Within r²SCAN+rVV10, a neutral vacant tin site (Va<sub>Sn</sub>) (next to 3 Si and 1 Sn) in monoclinic tin silicide Sn<sub>2</sub>Si<sub>5</sub> (C2/m, no. 12) (42-site supercell) is found to have a computed occupied-unoccupied gap of 0.000 eV.
Within PBEsol, a neutral vacant oxygen site (Va<sub>O</sub>) (site 4 of 4) in monoclinic TeSO<sub>4</sub> (Cc, no. 9) (24-atom simulation cell, with respect to the elemental phases) is found to have an energy of formation of 2.64 eV.
Ca substituting for Sr (site 1 of 2) in Sr8Sb5Te (I-4) (1 in 16) was studied in HSE06, where its electronic DOS in a window of about ±0.4 eV centered on the Fermi energy equals 0.487 states/eV per atom.
A hydrogen dopant on a nitrogen site (H<sub>N</sub>) in cubic titanium gallium nitride Ti<sub>7</sub>GaN<sub>2</sub> (Fm-3m, no. 225) (1 out of 8) was studied in r²SCAN, where its lattice constant a equals 8.247 Å, its mean dopant-site bond length (CN = 6) equals 2.038 Å and its relative change in volume per atom equals -0.315 %.
Within MACE-MPA-0 (machine-learned potential), monoclinic cesium aluminum selenide CsAlSe<sub>2</sub> (C2/c, no. 15) is found to have a formation enthalpy of -1.21 eV atom⁻¹.
Sc substituting for Ta in TaFe4Zn (F-43m) (1 in 4) was studied in GAM, where its electronic DOS in a window of about ±0.4 eV centered on the Fermi energy equals 0.907 states/eV per atom, its spin polarization near the Fermi level equals -43.99 %, its total magnetization of the cell equals 34.93 μB and its highest spin moment of any atom equals 2.484 μB.
A neutral vacant niobium site (Va<sub>Nb</sub>) (site 4 of 6) in orthorhombic Nb<sub>13</sub>Au<sub>3</sub> intermetallic (Pmmm, no. 47) (Nb-rich case, periodic cell with 32 atoms) was studied in optPBE-vdW (remark: doubtful: it includes the strain energy of another functional's geometry), where its energy of formation equals 2.54 eV.
A thin (100)-oriented layer of BaMgGa<sub>3</sub> intermetallic (~14 Å thick, outermost Ga replaced by In) was studied in HISS, where its electronic DOS in a window of about ±0.2 eV centered on the Fermi energy equals 0.382 states/eV per atom.